crystal & system & method & remark & result \\
\hline
reaction Rh(acac)(cod)* → Rh(cyclo[CCH2CH2CHCHCH2CH2CH])(acac)* + H* on Rh(211) precovered with 7.9 NH per nm² & 1.78 nm² cell, acac: acetylacetonate, cod: 1,5-cyclooctadiene & harmonic transition-state theory on r2SCAN+rVV10//rev-vdW-DF2 & the same calculation in rev-vdW-DF2 missed its lab check on clean surfaces' barriers; the surface itself rearranges; the layer rearranges into a higher form than its reference, and a lower one may exist; the slab's lower magnetic state isn't used; may be too fast, as any rise to the separated fragments isn't counted & log10(k$_f$/s⁻¹) at 200 °C 2.8; log10(k$_f$/s⁻¹) at 300 °C 4.6; log10(k$_f$/s⁻¹) at 400 °C 5.8 \\
the reaction Ir(hfac)(CO)2* → Ir(hfac)(CO)* + CO* on Ir(211) precovered with 5.5 CH3 per nm² & 1.82 nm² cell, hfac: hexafluoroacetylacetonate & harmonic transition-state theory on optB88-vdW//rev-vdW-DF2 & the same calculation in rev-vdW-DF2 missed its lab check on clean surfaces' barriers; the saddle has no imaginary mode on a rigid slab; may be too fast, as any rise to the separated fragments isn't counted & log10(k$_f$/s⁻¹) at 200 °C 12.6; log10(k$_f$/s⁻¹) at 300 °C 12.6; log10(k$_f$/s⁻¹) at 400 °C 12.5; log10(s$_r$) at 300 °C, with s$_r$ the reactive sticking coefficient without blocking by the layer 0.0 \\